{"compound": "TiSi2 deposited by thermal ALD (TiI4 pulse, then SiCl4 pulse, then H2 pulse) on Si/Ti-terminated C54-TiSi2(131) (axes a < b < c)", "system": "doses: 10 Pa for 2 s then 100 Pa for 10 s then 100 Pa for 10 s, with 5 s purges", "method": "a mean-field microkinetic model on RPBE//rev-vdW-DF2 (worse than guessing on published processes)", "remark": "this model missed its lab check; some by-products' volatility is assumed; etching; that may be false, as this functional puts deposition too far uphill", "net Si growth per cycle (300 °C) [atoms/nm²]": -0.38, "net Ti growth per cycle (300 °C) [atoms/nm²]": -0.19}
{"compound": "thermal ALD of IrSi on Si-terminated IrSi(011) (axes b < a < c) from IrCp(CO)2, then SiH2Cl2", "system": "doses: 10 Pa for 2 s then 100 Pa for 10 s, with 5 s purges", "method": "a mean-field microkinetic model on RPBE//rev-vdW-DF2 (worse than guessing on published processes)", "remark": "this model missed its lab check; growth from the precursor alone may be false; the precursor already loosens a ligand as it lands; the model has no sink for the precursor's carbon, so any that stays limits growth; some by-products' volatility is assumed; no growth of IrSi, with solid C favoured; that may be false, as this functional puts deposition too far uphill; not yet steady", "net Si growth per cycle (300 °C) [atoms/nm²]": 0.0053}
{"compound": "thermal ALD of ZrSi2 on Si-terminated ZrSi2(021) (axes c < a < b) from Zr(N(CH3)2)4, then Si2H6", "system": "doses: 10 Pa for 2 s then 100 Pa for 10 s, with 5 s purges", "method": "a mean-field microkinetic model on r²SCAN+rVV10//rev-vdW-DF2 (worse than guessing on published processes)", "remark": "this model missed its lab check; growth from the precursor alone may be false; the model has no sink for the precursor's carbon, so any that stays limits growth; no growth of ZrSi2, with solid Si3N4 favoured; that may be false, as this functional puts deposition too far uphill", "net Si growth per cycle (100 °C) [atoms/nm²]": 0.00, "net Zr growth per cycle (100 °C) [atoms/nm²]": 0.00}
{"compound": "thermal ALD, film: WSi2, starting surface: tetragonal WSi2(112), Si-terminated, pulse sequence: W(C6H6)2, SiH4", "system": "doses: 10 Pa for 2 s then 100 Pa for 10 s, with 5 s purges", "method": "a mean-field microkinetic model on RPBE//rev-vdW-DF2 (worse than guessing on published processes)", "remark": "this model missed its lab check; the model has no sink for the precursor's carbon, so any that stays limits growth; saturation is unsure, as dense layers rebuild the surface; no growth of WSi2; that may be false, as this functional puts deposition too far uphill", "net Si growth per cycle (300 °C) [atoms/nm²]": 0.00}
{"compound": "thermal ALD of Ti5Si3 on Si/Ti-terminated Ti5Si3(0001) from Ti(N(CH3)2)2Cl2, then Si2Cl6, then H2", "system": "doses: 10 Pa for 2 s then 100 Pa for 10 s then 100 Pa for 10 s, with 5 s purges", "method": "a mean-field microkinetic model on r²SCAN+rVV10//rev-vdW-DF2 (worse than guessing on published processes)", "remark": "this model missed its lab check; growth from the precursor alone may be false; the model has no sink for the precursor's carbon, so any that stays limits growth; some by-products' volatility is assumed; etching, with solid TiC favoured; that may be false, as this functional puts deposition too far uphill; the precursor alone deposits more if its residues can form a compound", "net Si growth per cycle (400 °C) [atoms/nm²]": -0.17, "net Ti growth per cycle (400 °C) [atoms/nm²]": -0.29}
{"compound": "thermal ALD of TaSi2 on Si-terminated TaSi2(10-12) from TaH3Cp2, then SiH4", "system": "doses: 10 Pa for 2 s then 100 Pa for 10 s, with 5 s purges", "method": "a mean-field microkinetic model on rev-vdW-DF2 (worse than guessing on published processes)", "remark": "this model missed its lab check; the model has no sink for the precursor's carbon, so any that stays limits growth; saturation is unsure, as dense layers rebuild the surface; no growth of TaSi2, with solid SiC favoured; that may be false, as this functional puts deposition too far uphill", "net Si growth per cycle (400 °C) [atoms/nm²]": 0.00, "net Ta growth per cycle (400 °C) [atoms/nm²]": 0.00}
{"compound": "thermal ALD TiSi (substrate: TiSi(210) with b < c < a, termination: Si, pulse order: Ti(C6H6)2, SiH4)", "system": "doses: 10 Pa for 2 s then 100 Pa for 10 s, with 5 s purges", "method": "a mean-field microkinetic model on optB88-vdW//rev-vdW-DF2 (worse than guessing on published processes)", "remark": "this model missed its lab check; the model has no sink for the precursor's carbon, so any that stays limits growth; no growth of TiSi, with solid SiC favoured; that may be false, as this functional puts deposition too far uphill", "net Si growth per cycle (400 °C) [atoms/nm²]": 0.00, "net Ti growth per cycle (400 °C) [atoms/nm²]": 0.00}